{"formula": "gas-phase dissociative ionization e⁻ + TeMe(NHtBu) → TeMe + NHtBu⁺ (rearranged) + 2 e⁻", "xc": "r2SCAN-D4//ωB97X-D3(BJ)", "remark": "not checked against measurements", "thermochemical threshold energy at 0 K [eV]": 6.87}